DFT results

InGaZnO₄ in the amorphous state, O atom (bonded to 1 In and 2 Ga; to 1 In, 1 Ga and 1 Zn without the defect; 3.94 Å from the defect) at interstitial H (charge -1; as a hydroxyl; nearest metals Ga at 2.4 Å, Zn at 2.7 Å, In at 2.7 Å, Ga at 2.9 Å and Ga at 3.0 Å) by HSE06 on r2SCAN geometries (remark: such values missed their lab check; a learned potential made the glass; metals trap two of the electrons, and in HSE06 such forms are almost never as stable as charge +1; includes a lasting rearrangement of the glass) => ¹⁷O quadrupolar coupling constant C_Q 5.70 MHz
amorphous In-Zn oxide (In:Zn = 1:1), O atom (bonded to 2 In and 2 Zn; 3.28 Å from the defect) at an O vacancy (charge +2; the missing O was bonded to 2 In and 2 Zn; nearest metals Zn at 2.3 Å, In at 2.5 Å, In at 2.7 Å, Zn at 3.1 Å and Zn at 3.2 Å) by LAK on r2SCAN geometries (remark: such values missed their lab check; a learned potential made the glass) => ¹⁷O quadrupolar coupling constant C_Q 1.70 MHz
amorphous In-Ga-Zn oxide (In:Ga:Zn = 1:2:1), O atom (bonded to 2 Ga and 1 Zn; 2.52 Å from the defect) at interstitial H (charge -1; as H on metal; nearest metals Ga at 1.7 Å, Zn at 1.7 Å, Ga at 2.5 Å, Zn at 2.7 Å and Ga at 3.0 Å) by r²SCAN (remark: such values missed their lab check; a learned potential made the glass; usually not the lowest form at this charge; includes a lasting rearrangement of the glass) => ¹⁷O quadrupolar coupling constant C_Q 4.67 MHz, quadrupolar asymmetry parameter η_Q 0.59
amorphous Ga-Zn oxide (Ga:Zn = 1:5), O atom (bonded to 1 Ga and 3 Zn; to 2 Ga and 2 Zn without the defect; 2.19 Å from the defect) at an O vacancy (charge +2; the missing O was bonded to 1 Ga and 3 Zn; nearest metals Zn at 2.1 Å, Zn at 2.2 Å, Zn at 2.3 Å, Ga at 2.4 Å and Zn at 3.5 Å) by r²SCAN (remark: such values missed their lab check; a learned potential made the glass; includes a lasting rearrangement of the glass) => ¹⁷O quadrupolar coupling constant C_Q 3.61 MHz, quadrupolar asymmetry parameter η_Q 0.65
amorphous phase of In-Ga-Zn-O with 2:1:1 cation stoichiometry, O atom (bonded to 2 In and 1 Zn; 3.81 Å from the defect) at interstitial H (charge -1; as a hydroxyl; nearest metals Ga at 2.4 Å, Zn at 2.6 Å, Ga at 2.6 Å, Ga at 2.6 Å and In at 2.9 Å) by r²SCAN (remark: such values missed their lab check; a learned potential made the glass; the structure isn't a minimum in HSE06; metals trap two of the electrons, and in HSE06 such forms are almost never as stable as charge +1; includes a lasting rearrangement of the glass) => ¹⁷O quadrupolar coupling constant C_Q 5.18 MHz, quadrupolar asymmetry parameter η_Q 0.62
amorphous In-Ga-Zn oxide (In:Ga:Zn = 5:1:3), O atom (bonded to 1 Ga and 2 Zn; 1.67 Å from the defect) at interstitial H (charge -1; as a hydroxyl; nearest metals Zn at 2.4 Å, In at 2.6 Å, Zn at 2.6 Å, In at 2.7 Å and Zn at 2.9 Å) by r²SCAN (remark: such values missed their lab check; a learned potential made the glass; it may ionize in a larger cell; metals trap two of the electrons, and in HSE06 such forms are almost never as stable as charge +1; includes a lasting rearrangement of the glass) => ¹⁷O quadrupolar coupling constant C_Q 3.82 MHz, quadrupolar asymmetry parameter η_Q 0.54
amorphous phase of In-Ga-Zn-O with 3:1:2 cation stoichiometry, O atom (bonded to 2 In and 1 Ga at 1.86 to 2.13 Å), quenched sample no. 5, free of defects by r2SCAN with semicore states (remark: such values missed their lab check; a learned potential made the glass) => ¹⁷O quadrupolar coupling constant C_Q 4.62 MHz
amorphous phase of In-Ga-Zn-O with 2:2:1 cation stoichiometry, O atom (bonded to 2 In and 1 Ga; 1.80 Å from the defect) at interstitial H (charge +1; as a hydroxyl; nearest metals Zn at 2.5 Å, Zn at 2.6 Å, Ga at 2.7 Å, In at 2.7 Å and In at 2.9 Å) by LAK on r2SCAN geometries (remark: such values missed their lab check; a learned potential made the glass) => ¹⁷O quadrupolar coupling constant C_Q -3.72 MHz